DFT results

compound	case	functional	remark	isotropic ²⁹Si hyperfine coupling a [MHz]	axial ²⁹Si hyperfine coupling b (A∥ = a + 2b) [MHz]
silicon	substitutional Co dopant, charge -1, spin 1, about Cs symmetry, nucleus: Si with 4 Si at 2.34 to 2.36 Å, 5.93 Å from the atom with the most spin	DD-PBE0 on HSE06 geometries	the isotropic part lacks core polarization	-9.64	-1.25